Simulation summary

pristine W(110), reaction [C8H17S]* + MoCl5 → Cl* + [C8H17S]MoCl4 at a full inhibitor layer of 1-octanethiol (bound by OctSH → C8H17S* + ½ H2; 6.1 per nm²), 1.48 nm² cell, gas at 10 Pa; transition-state theory on r²SCAN+rVV10 (remark: not checked against measurements; a higher saddle may lie on the way; from a constrained structure, not a true saddle; other bonds change too; the top may be a constrained point on the way into the layer; with estimated vibrations); log10 of the rate constant of the reverse reaction in s⁻¹ at 400 °C 4.0
amorphous Al2O3 with 7.2 OH per nm², reaction O-H* + Si3H8 → O-SiH2(SiH3)* + SiH4, 1.11 nm² cell, gas at 10 Pa; transition-state theory on r²SCAN+rVV10 (remark: this method missed its lab check on sticking probabilities; one patch of a glass that a learned potential made; other bonds change too; the slab has a lower form; with estimated vibrations); log10 of the rate constant of the reverse reaction in s⁻¹ at 250 °C -5.7; log10 of the fraction of impinging molecules that react at 250 °C -8.7
clean TiN (100) facet, reaction Ru(tmm)(CO)3 → Ru(tmm)(CO)2* + CO* (Ru(tmm)(CO)3 = tricarbonyl(trimethylenemethane)ruthenium) at a full inhibitor layer of 1-octanethiol (bound by OctSH → C8H17S* + ½ H2; 5.6 per nm²), less one molecule per cell,, 1.78 nm² cell, gas at 10 Pa; transition-state theory on rev-vdW-DF2//r²SCAN+rVV10 (remark: not checked against measurements; a higher saddle may lie on the way; from a constrained structure, not a true saddle; the reference layer relaxed to a lower form; with estimated vibrations); log10 of the rate constant of the reverse reaction in s⁻¹ at 250 °C 5.0
pristine Ru(0001), reaction Cu(dmap)2 → C10H23CuN2O2* + H* (by C-H scission; Cu(dmap)2 = bis(1-dimethylamino-2-propoxo)copper), 1.57 nm² cell, gas at 10 Pa; transition-state theory on r²SCAN+rVV10 (remark: this method missed its lab check on sticking probabilities; other bonds change too); log10 of the rate constant of the reverse reaction in s⁻¹ at 250 °C 2.0; log10 of the fraction of impinging molecules that react at 250 °C 0.0
pristine Cu(111), reaction HfI4 → HfI3* + I* at a full inhibitor layer of butylphosphonic acid (bound by BuPO3H2 → PC4H10O3* + ½ H2; 5.4 per nm²), 1.48 nm² cell, gas at 10 Pa; transition-state theory on rev-vdW-DF2//r²SCAN+rVV10 (remark: not checked against measurements; a higher saddle may lie on the way; a product has no bond to the surface, and might desorb; a surface atom is drawn up, over an unknown barrier; an inhibitor lifts off the surface, over an unknown barrier; an unconfirmed saddle; includes a rearrangement of the surface; the inhibitors move aside, over an unknown barrier; with estimated vibrations); log10 of the rate constant of the reverse reaction in s⁻¹ at 250 °C 7.3
pristine Mo(110), reaction MoCl5 → MoCl5* (between the inhibitors) at a full inhibitor layer of hexanethiol (bound by HexSH → C6H13S* + ½ H2; 5.9 per nm²), less one molecule per cell,, 1.54 nm² cell, gas at 10 Pa; transition-state theory on r²SCAN+rVV10 (remark: not checked against measurements; from a constrained structure, not a true saddle; the inhibitors move aside, over an unknown barrier; the reference layer relaxed to a lower form; the top may be a constrained point on the way into the layer; with estimated vibrations); log10 of the rate constant of the reverse reaction in s⁻¹ at 400 °C -8.2; log10 of the fraction of impinging molecules that react at 400 °C 0.0
amorphous HfO2 with 6.7×10¹⁴ OH/cm², reaction [C4H9S]* + HfCpCl3 → Cl* + [C4H9S]Hf(C5H5)Cl2 (HfCpCl3 = trichloro(cyclopentadienyl)hafnium) at a full inhibitor layer of butanethiol (bound by BuSH + OH* → C4H9S* + H2O; 3.3 per nm²), 1.19 nm² cell, gas at 10 Pa; transition-state theory on rev-vdW-DF2//r²SCAN+rVV10 (remark: not checked against measurements; from a constrained structure, not a true saddle; in the adsorbed product the ligand only bridges to the surface; one patch of a glass that a learned potential made; the constraint may raise the top; the products lie above the transition state; with estimated vibrations); log10 of the rate constant of the reverse reaction in s⁻¹ at 250 °C 9.6
(110) face of silicon in which every outermost atom carries one hydrogen atom, reaction Si-H* + MoOCl4 → Si-MoOCl3* + HCl, 1.25 nm² cell, gas at 10 Pa; transition-state theory on rev-vdW-DF2//r²SCAN+rVV10 (remark: this method missed its lab check on sticking probabilities; a lower path may exist; a spin crossing wasn't calculated; its electronic state is in doubt); log10 of the rate constant of the reverse reaction in s⁻¹ at 250 °C 9.1; log10 of the fraction of impinging molecules that react at 250 °C -11.1
amorphous SiO2 with 4.1 OH per nm², reaction O-H* + Cu(dmap)2 → O-Cu(dmap)* + Hdmap (Cu(dmap)2 = bis(1-dimethylamino-2-propoxo)copper) at a full inhibitor layer of (dimethylamino)trimethylsilane (bound by SiMe3(NMe2) + H* → SiC3H9* + C2H7N; 2.8 per nm²), 1.45 nm² cell, gas at 10 Pa; transition-state theory on r²SCAN+rVV10 (remark: not checked against measurements; one patch of a glass that a learned potential made; the slab has a lower form; with estimated vibrations); log10 of the rate constant of the reverse reaction in s⁻¹ at 250 °C 7.9; log10 of the fraction of impinging molecules that react at 250 °C -22.6